We ran DFT-PBE on rhombohedral Ba3TaNbO8 [R3m, #160] and found that its ΔE_mix vs. R-3m Ba3Nb2O8 and R-3m Ba3Ta2O8 is 0.033 meV atom⁻¹.